Simulation summary

## MgSc2GeO6 (R3)
SevenNet-0+D3(BJ) (machine-learned potential) results
frequency of the lowest Γ-point optical mode (negative values denote imaginary frequencies): 195.3 1/cm

## MgPb2Se3 (P-3m1), +2.4% biaxial strain in the (0001) plane, other dimensions held
B3LYP results
calculated E_gap: 1.54 eV

## IrPdCuAl (F-43m), +1% uniaxial strain along [110]
MACE-MPA-0 (machine-learned potential) results
remark: without LO-TO splitting
ω_max(Γ): 260 1/cm

## antifluorite magnesium silicide, +2.4% uniaxial strain along [001]
WC results
energy difference ΔE with respect to the unstrained lattice: 4.087 meV per atom
uniaxial stress σ (positive in tension): 2.582 GPa

## TaCuSe2 (P63mc)
DFT-HSE06 results
V/N: 18.7 Å³ per atom

## Ta2WCN2 (Pm)
r2SCAN+SOC results
V/N: 11.3 Å³ per atom

## KAsF4 (C2)
TASK results
calculated minimum direct energy gap: 6.351 eV

## TiTa3Si2 (Fmm2), +1.5% biaxial strain in the (001) plane, other dimensions held
optB88-vdW results
density of states within about 0.2 eV of the Fermi energy: 0.641 states/eV per atom

## rhombohedral CaC6
r2SCAN+SOC results
density of states within about 0.2 eV of the Fermi energy: 0.192 states/eV per atom

## CsYIn2Br3Cl3 (P1)
HISS results
bulk elastic modulus: 6 GPa

## MgCu2GeTe4 (I-42m), +1.5% biaxial strain in the (001) plane
DFT-HSE06 results
calculated minimum direct energy gap: 0.924 eV
energy difference ΔE with respect to the unstrained lattice: 2.254 meV per atom
avg. in-plane stress (+ = tension): 0.875 GPa

## Ti4NbV3Si4 (I-42m)
BEEF-vdW results
density of states within about 0.4 eV of the Fermi energy: 0.642 states/eV per atom

## YScAu (I4mm)
SevenNet-l3i5 (machine-learned potential) results
remark: without LO-TO splitting
ω_max(Γ): 181 1/cm

## ZnAlSbS (R3m)
mBEEF results
average electron effective mass: 0.19 m0

## Cd2SnSiSb4 (I-4)
DFT-PBEsol results
frequency of the lowest Γ-point optical mode (negative values denote imaginary frequencies): 32.43 1/cm

## MgAlGaSnAs4 (I-4), at 3 GPa
DFT-HSE06 results
calculated minimum direct energy gap: 1.786 eV

## Ga5N2AsSb2 (R3m)
PET-OMat-S (machine-learned potential) results
G_H: 14.83 GPa
VRH Young's modulus: 40.98 GPa
C11: 62.52 GPa
C12: 47.32 GPa
C13: 51.08 GPa
C33: 121.1 GPa

## ilmenite-type magnesium metagermanate (R-3), +3% biaxial strain in the (10-10) plane
HSE06+BSE results
refractive index at 589 nm including excitonic effects: 1.943
measured: unstrained MgGeO3 (phase not stated): refractive index = 1.741 (at 589 nm, least principal value)

## SnB2TiO6 (R-3), +1.6% biaxial strain in the (11-20) plane
MACE-MPA-0 (machine-learned potential) results
V/N: 11.7 Å³ per atom

## LaZrNi2 (Amm2)
MACE-MPA-0 (machine-learned potential) results
V/N: 19.7 Å³ per atom

## Ca2CuBi (Immm)
DFT-r2SCAN results
maximum zone-centre phonon frequency ω_max of the modelled cell: 189.2 1/cm

## Sc2Y3AlN6 (Cmmm)
PET-OMAD-S (machine-learned potential) results
G_H: 119.9 GPa
VRH Young's modulus: 293.6 GPa
ν_H: 0.225
longitudinal acoustic velocity (polycrystalline average): 8.049 km s⁻¹
S-wave velocity of the polycrystalline material: 4.797 km s⁻¹
Θ_D (elastic): 682.7 K

## cadmium hafnate (R-3), +2.4% biaxial strain in the (10-10) plane
DFT-HSE06 results
remark: without LO-TO splitting
ω_max(Γ): 645 1/cm

## CdZn4Se4Te (Imm2), at 2 GPa
DFT-PBEsol results
frequency of the lowest Γ-point optical mode (negative values denote imaginary frequencies): 31.21 1/cm

## Ba3La (P-6m2)
SevenNet-0 (machine-learned potential) results
bulk elastic modulus: 10 GPa

## Ti4N4At3Br (Fmm2), on the lattice of Hf4N4At3Br
rVV10 results
remark: without LO-TO splitting
ω_max(Γ): 647 1/cm

## ordered Ta0.5Nb2.5Ru (I4/mmm)
DFT-PBEsol results
density of states within about 0.4 eV of the Fermi energy: 0.694 states/eV per atom
maximum zone-centre phonon frequency ω_max of the modelled cell: 246.0 1/cm
mixing energy relative to Ta3Ru and Nb3Ru in the P4/mmm structure: 6.942 meV per atom

## ordered Sc0.25Al0.75N (Amm2), at 20 GPa
DFT-r2SCAN results
calculated E_gap: 3.30 eV

## GaAl3P2Sb2 (P-4m2)
DFT (LDA) results
calculated minimum direct energy gap: 0.768 eV

## SrRh2B2N (I4/mmm), at 5 GPa
PET-OMat-S (machine-learned potential) results
V/N: 12.4 Å³ per atom

## NbMo4Pt2Ru (P-4m2)
DFT-r2SCAN results
density of states within about 0.2 eV of the Fermi energy: 0.655 states/eV per atom

## GaAl5 (P-6m2)
DFT-r2SCAN results
density of states within about 0.2 eV of the Fermi energy: 0.348 states/eV per atom
isotropically averaged Drude plasma energy: 11.76 eV
basal-plane Drude plasma energy ħω_p: 11.30 eV
unscreened plasma frequency along c: 12.61 eV
(ρλ)_avg over directions: 5.463 10⁻¹⁶ Ω m²
ρλ perpendicular to the c-axis: 5.837 10⁻¹⁶ Ω m²